First-principles data

Formula, Symmetry, Case, Method, Remark, Result
"HfO2(-111) (monoclinic, clean surface)", -, "adsorbed product of the step CCTBA → CO* + C11H10Co2O5* (CCTBA dissociates at its Co-C bond), surface coverage 0.76 nm⁻²", r2SCAN on r2SCAN+rVV10 geometries, the product may have lower forms, E_vac(with adsorbate) − E_vac(without adsorbate) -0.46 eV
rhombohedral BaTiO3, No. 160, manganese atom occupying a titanium lattice site (MnTi), DD-RSH-CAM, less sure for a partly filled d or f shell; this method missed its lab check, (+2/0) defect level above the top of the valence band 1.26 eV; (+2/0) defect level below the bottom of the conduction band 3.93 eV; (0/-1) defect level above the top of the valence band 1.57 eV; (0/-1) defect level below the bottom of the conduction band 3.62 eV; (-1/-2) defect level above the top of the valence band 2.18 eV; (-1/-2) defect level below the bottom of the conduction band 3.01 eV
initially clean Au(111) after adsorption of 20.6 F atoms per nm², -, lateral cell area of 0.87 nm², r2SCAN+rVV10, "a rebuilt layer, which a real surface needn't reach; from a provisional projection", "initial mean ICOHP of intact Au–Au backbonds, surface Au later bonded to 1 added F -0.66 eV; final-state average ICOHP of the unbroken back bonds to Au of surface Au atoms having 1 added F neighbors -0.73 eV"
InAlP2 (space group P-4m2) with 12.5% of the In atoms replaced by Mg (1.4×10²¹ cm⁻³), -, "atomically ordered alloy, neutral dopants on a regular lattice, r2SCAN cell of the dopant-free crystal, SOC off", LAK on r2SCAN geometries, the same calculation in HSE06 missed its lab check, "theoretical change in E_g on adding as many holes to the undoped host in jellium 0.048 eV; m*_opt (undoped host + jellium, same hole concentration) 0.740 mₑ; unscreened Drude plasma frequency of the pure host with equivalent jellium-compensated hole doping 1.59 eV"
"bare cubic TaN(100), distorted", -, "surface Ta atom (bonded to 5 N, and to Cl of the adsorbate; 0.7 Å below the adsorbate-free surface's top heavy atom; one of 2 alike) beside intact adsorbed MoCl5, coverage 0.65 per nm²", r2SCAN+rVV10, "the thin slab distorts; the surface is metastable, as it has a lower form; may be in another magnetic state", length of the shortest tantalum–nitrogen bond 2.15 angstrom; distance from Ta to its farthest bonded N neighbor 2.30 angstrom; r(Ta_surf–Cl_ads) 2.46 angstrom
β-Ga2O3, -, "tin atom occupying a gallium lattice site adjacent to a magnesium atom occupying a gallium lattice site (SnGa–MgGa), charge 0, on the Ga site with 6 O at 1.94 to 2.07 Å, atom: Mg with 6 O at 1.99 to 2.17 Å, part of the defect", PBEsol ΔSCF on r2SCAN geometries, "such values missed their lab check, which had only other elements; the frozen core may make Mg's shifts 10 to 20% too large", Mg 2p binding energy minus that of magnesium substituting for gallium in charge state -1 0.43 eV
Ti5Si3, P63/mcm, "Ar migration by the interstitial mechanism, in the fastest direction, along [001]", r2SCAN + harmonic transition-state theory, "not checked against measurements; one saddle of the network is mostly a move of host atoms, with an assumed prefactor", log10 of the diffusion coefficient in m²/s at 100 °C -36.8; log10 of the diffusion coefficient in m²/s at 400 °C -23.4; log10 of the diffusion coefficient in m²/s at 800 °C -17.2; activation energy for diffusion from the Arrhenius slope at 400 °C 2.22 eV; common logarithm of the diffusion frequency factor D₀ in m²/s at 400 °C -6.8
a Ga vacancy with added 2 H near the interface of Al2O3 on GaN(0001), -, "0.8 Å into the GaN from interface 1, the Ga face, (0001), of GaN against Al2O3", HSE06, one site in one model; the defect moves or rebonds away from this site; includes a wider rearrangement of the stack; not checked against measurements, "energy required to remove 2 H as free atoms, with the charge staying at +4 7.63 eV; energy required to remove 2 H as free atoms, with the charge staying at +3 7.18 eV; energy required to remove 2 H as free atoms, with the charge staying at +2 7.56 eV; E_b(2 H), free-atom reference, positive if bound, E_F at E_V(GaN) 8.16 eV; dissociation energy into 2 free H atoms, Fermi level at midgap of GaN 9.58 eV"